Q: What does PBEsol give for B atom adsorption on the (0001) surface of Ru (No. 194) (unreconstructed, with the A step (close-packed, with a square microfacet), on the vicinal (01-19) surface with terraces 10.5 Å wide on average, between A and B steps in turn, one B per 8.1 Å of step, with B in the terrace's middle, in an fcc hollow, bonded to 3 Ru of the terrace)?
A: The height h above the ideal (unrelaxed) terrace is 1.21 angstrom and the closest B-Ru contact is 2.02 angstrom.

Q: What does PBEsol give for adsorbed atomic Si on the (100) surface of Cu (Fm-3m) (unreconstructed, with the step along [011], on the vicinal (9 -1 1) surface with terraces 11.4 Å wide, one Si per 7.6 Å of step, with Si in the terrace's middle, bonded to 4 Cu of the terrace)?
A: The height h above the ideal (unrelaxed) terrace is 1.37 angstrom and the closest Si-Cu contact is 2.29 angstrom.